First-principles data

DFT-HSE06 gives SnTiBa2O6 (space group P4/mmm) (uniaxial strain ε = +4.5% along [110]) a calculated minimum direct energy gap of 3.152 eV.